DFT results

1. monoclinic SrAl4O7(001) with a face-centered cubic Pt(110) overlayer: r2SCAN+rVV10 (remark: this method failed a lab check: work of separation) work of separation W_sep 1.50 J/m^2
2. Pm-3m CoAl(110) on Im-3m Fe(110): r2SCAN+rVV10 work of separation W_sep 5.64 J/m^2, shortest nearest-neighbour distance across the interface 2.44 Å, contact potential -0.0311 eV
3. rhombohedral KNdS2(10-14) with a tetragonal Si3Ge(110) [diamond structure (100)] overlayer, fit 2: r2SCAN+rVV10 work of separation W_sep 0.649 J/m^2, shortest nearest-neighbour distance across the interface 2.17 Å, interface dipole 1.50 eV
4. cubic SnF3(100) with a hexagonal MoC(10-10) overlayer: r2SCAN+rVV10 (remark: this method failed a lab check: work of separation) work of separation W_sep 0.382 J/m^2
5. Cmc21 Ge2ON2(010) on R-3c GaF3(01-12): r2SCAN+rVV10 work of separation W_sep 1.86 J/m^2, shortest nearest-neighbour distance across the interface 1.79 Å, interface dipole -2.00 eV
6. rhombohedral NaNO3(10-14) with a hexagonal NiSb(10-10) overlayer: r2SCAN+rVV10 (remark: this method failed a lab check: work of separation) work of separation W_sep 0.233 J/m^2
7. P4/mmm SrNb4O6(001) on P63/mmc BaAgP(10-10): r2SCAN+rVV10 (remark: this method failed a lab check: work of separation) work of separation W_sep 0.700 J/m^2
8. Cmc21 Si2N2O(110) on F-43m GaP(110): r2SCAN+rVV10 work of separation W_sep 0.952 J/m^2, shortest nearest-neighbour distance across the interface 1.76 Å, interface dipole 0.232 eV
9. rhombohedral Ba3As2O8(01-12) with a L21 Co2FeGa(110) overlayer: r2SCAN+rVV10 (remark: this method failed a lab check: work of separation) work of separation W_sep 0.647 J/m^2
10. hexagonal BN(0001) with a B2 YbIn(110) overlayer: r2SCAN+rVV10 (remark: this method failed a lab check: work of separation) work of separation W_sep 0.334 J/m^2
11. orthorhombic Ag2SeO4(011) with a face-centered cubic Ag(110) overlayer, fit 2: r2SCAN+rVV10 (remark: this method failed a lab check: work of separation) work of separation W_sep 1.34 J/m^2
12. α-Al(100) with a tetragonal TiH2(101) overlayer, fit 2: r2SCAN+rVV10 work of separation W_sep 1.91 J/m^2, shortest nearest-neighbour distance across the interface 1.89 Å, contact potential -0.194 eV
13. cubic Cu3VS4(110) with an orthorhombic CaTiO3(100) overlayer: r2SCAN+rVV10 work of separation W_sep 0.922 J/m^2, shortest nearest-neighbour distance across the interface 1.90 Å, interface dipole -0.0468 eV
14. body-centered cubic K(100) with an anti-ThCr2Si2-type Gd2BiO2(001) overlayer, fit 4: r2SCAN+rVV10 work of separation W_sep 1.37 J/m^2, shortest nearest-neighbour distance across the interface 3.51 Å, contact potential 2.88 eV
15. Im-3m Fe(110) on Im-3m Cr(110): r2SCAN+rVV10 work of separation W_sep 5.21 J/m^2, shortest nearest-neighbour distance across the interface 2.51 Å, contact potential -0.0906 eV
16. hexagonal CaTa4O11(11-20) with a cubic GaAs(110) overlayer: r2SCAN+rVV10 work of separation W_sep 0.845 J/m^2, shortest nearest-neighbour distance across the interface 1.91 Å, interface dipole 0.619 eV
17. rhombohedral InBO3(10-11) with a rhombohedral NiS(02-21) overlayer: r2SCAN+rVV10 (remark: this method failed a lab check: work of separation) work of separation W_sep 0.748 J/m^2
18. cubic InP(100) with an orthorhombic CaNb2O4(100) overlayer: r2SCAN+rVV10 work of separation W_sep 1.26 J/m^2, shortest nearest-neighbour distance across the interface 2.51 Å, interface dipole -0.224 eV
19. t-ZrO2(001) with an orthorhombic Sn2S3(001) overlayer: r2SCAN+rVV10 work of separation W_sep 0.470 J/m^2, shortest nearest-neighbour distance across the interface 2.31 Å, interface dipole -0.167 eV
20. hexagonal CdS(10-10) with a tetragonal K2HgO2(110) overlayer: r2SCAN+rVV10 work of separation W_sep 0.577 J/m^2, shortest nearest-neighbour distance across the interface 2.26 Å, interface dipole -1.96 eV
21. Fm-3m KCl(100) on I-42d CuGaS2(110), fit 2: r2SCAN+rVV10 work of separation W_sep 0.252 J/m^2, shortest nearest-neighbour distance across the interface 2.42 Å, interface dipole -1.79 eV
22. P6/mmm MgB2(0001) on Fm-3m Yb(100), fit 2: r2SCAN+rVV10 work of separation W_sep 3.50 J/m^2, shortest nearest-neighbour distance across the interface 2.50 Å
23. antifluorite Ir2P(111) with a hexagonal NbSe2(0001) overlayer: r2SCAN+rVV10 work of separation W_sep 1.53 J/m^2, shortest nearest-neighbour distance across the interface 2.48 Å, contact potential 0.664 eV
24. cubic GaAs(110) with a cubic Fe(110) overlayer: r2SCAN+rVV10 (remark: this method failed a lab check: work of separation) work of separation W_sep 2.60 J/m^2